Calculated properties

With HSE06+D3(BJ), we obtain for a neutral vacant chlorine site (Va_Cl) in monoclinic Al₂Te₂ClBr (#8) (36-atom supercell) a calculated widest gap near the Fermi level of 1.613 eV, a calculated gap between filled and empty levels of 1.613 eV, a net spin moment of the cell of 1 μB and a largest spin moment on one atom of 0.334 μB.

With GGA-PBEsol, we obtain for Mn substituting for Sc in NiAs-type ScTe (P63/mmc) (1 in 18) a density of states within about 0.4 eV of the Fermi level of 0.766 states/eV per atom, a spin polarisation near the Fermi level of -5.67 % and a largest spin moment on one atom of 3.904 μB.

With r²SCAN, we obtain for carbon incorporated on the nitrogen sublattice (C_N) (next to 5 Ti and 1 Zr) in tetragonal ZrTi₂Nb₂N₅ (#107) (1 in every 25 substituted) a lattice constant a of 3.096 Å, a lattice constant c of 22.14 Å, a mean distance from the doped site to its 6 nearest neighbours of 2.134 Å and a change in volume per atom of 0.252 %.

Calculations on lithium incorporated on the gold sublattice (Li_Au) in hexagonal SrAu₃Ag₂ (#191) (1 in every 18 substituted) with HSE yield a density of states within about 0.4 eV of the Fermi level of 0.322 states/eV per atom.